Calculated properties

bismuth oxytelluride (Bi2O2Te) (space group I4/mmm) | GLLB-SC | theoretical E_g,dir − E_g (GLLB-SC): 1.19 eV
KHf2N3 (space group I4/mmm) | GLLB-SC | theoretical E_g,dir − E_g (GLLB-SC): 0.00 eV
Ga4SnSb2Te (space group I-42m) | GLLB-SC | theoretical E_g,dir − E_g (GLLB-SC): 0.00 eV